Compound  Symmetry  Functional  Theoretical band-gap energy [eV]  lab value
B₃AsS₂  R3m, rhombohedral  DD-r²SCANH with spin-orbit coupling  1.69  -
Ni₂B (dinickel boride)  I4₁/amd, tetragonal  r²SCAN  0.00  Ni2B (I4/mcm): band gap 0 eV (metallic, no gap)
Li₃TlHg₂Te₄  I4̄m2, tetragonal  r²SCAN  1.21  -
BSF  Amm2, orthorhombic  rev-vdW-DF2  2.57  -